Simulation summary

When Sc₇Ru₆Cl₂ (I4/mmm) (wavelength: 633, thickness: 10) is calculated with r2SCAN+rVV10, the smallest principal value of ħω_p is 0.28 eV, the spectral reflectance at 633 nm is 37 %, the −ε1/ε2 at 633 nm is 0.00, the L* value is 67, the CIELAB red–green component is -1 and the color coordinate b* is -2. When LiSb₂ (Fm3̄m) is calculated with r²SCAN, the smallest principal value of ħω_p is 10.00 eV, the solar absorptivity of a planar surface is 4 %, the −ε1/ε2 at 300 nm is 5.78, the spectral reflectance at 300 nm is 86 %, the light transmittance τv of a layer of thickness 10 nm under daylight illumination is 33 % and the reflectance difference between polarizations at 300 nm is 0 points. When Hg₃TaOF₅ (Cm) is calculated with r²SCAN, the smallest principal value of ħω_p is 0.72 eV, the solar absorptivity of a planar surface is 70 %, the −ε1/ε2 at 633 nm is 0.00, the spectral reflectance at 633 nm is 25 % and the light transmittance τv of a layer of thickness 10 nm under daylight illumination is 50 %. We ran r²SCAN on Li₂IrSi₃ (P6₃/mmc) and found that its smallest principal value of ħω_p is 3.93 eV, its solar absorptivity of a planar surface is 53 %, its −ε1/ε2 at 250 nm is 0.04, its spectral reflectance at 250 nm is 44 % and its light transmittance τv of a layer of thickness 10 nm under daylight illumination is 25 %. When Ca2PtCuP2 (P-6m2) is calculated with r2SCAN+rVV10, the smallest principal value of ħω_p is 0.76 eV, the solar absorptivity of a planar surface is 55 %, the −ε1/ε2 at 633 nm is 0.00 and the spectral reflectance at 633 nm is 37 %. We ran PBEsol on NaSrHg₂ (Fm3̄m) (wavelength: 800, thickness: 10) and found that its smallest principal value of ħω_p is 5.63 eV, its Ep,mid/Ep,max of the three principal plasma energies is 1, its spectral reflectance at 800 nm is 92 %, its −ε1/ε2 at 800 nm is 5.00, its L* value is 87 and its CIELAB red–green component is -2. When ZrSBr (Pmmn) is calculated with r²SCAN, the smallest principal value of ħω_p is 0.58 eV, the solar absorptivity of a planar surface is 58 %, the −ε1/ε2 at 633 nm is 0.00, the spectral reflectance at 633 nm is 40 % and the light transmittance τv of a layer of thickness 10 nm under daylight illumination is 85 %. We ran r2SCAN+rVV10 on BaAcTe₂F₃ (P4mm) and found that its smallest principal value of ħω_p is 0.07 eV, its solar absorptivity of a planar surface is 37 %, its −ε1/ε2 at 633 nm is 5.74 and its spectral reflectance at 633 nm is 68 %. When SrMoO₂N (Pmma) is calculated with r²SCAN, the smallest principal value of ħω_p is 3.00 eV, the solar absorptivity of a planar surface is 54 %, the −ε1/ε2 at 633 nm is 0.00 and the spectral reflectance at 633 nm is 46 %. When Li₂Mg₂In (R3̄m) (wavelength: 300, thickness: 10) is calculated with r²SCAN, the smallest principal value of ħω_p is 5.11 eV, the spectral reflectance at 300 nm is 76 %, the −ε1/ε2 at 300 nm is 2.13, the L* value is 89, the CIELAB red–green component is -1 and the color coordinate b* is -1. We ran PBEsol on SrSb₃ (Pm3̄m) (wavelength: 532, thickness: 10) and found that its smallest principal value of ħω_p is 7.07 eV, its spectral reflectance at 532 nm is 77 %, its −ε1/ε2 at 532 nm is 1.44, its L* value is 91, its CIELAB red–green component is 1 and its color coordinate b* is 5. We ran r²SCAN on AlZr₄N₅ (P3m1) and found that its smallest principal value of ħω_p is 0.71 eV, its solar absorptivity of a planar surface is 27 %, its −ε1/ε2 at 800 nm is 0.33, its spectral reflectance at 800 nm is 76 %, its light transmittance τv of a layer of thickness 10 nm under daylight illumination is 64 % and its reflectance difference between polarizations at 800 nm is 1 points.